Simulation summary

With rev-vdW-DF2, we obtain for Mo/N-terminated β-Mo₂N(001) with adsorbed Mo(HCl)(NH)Cl₃ a N-H bond length within the adsorbate of 1.03 Å.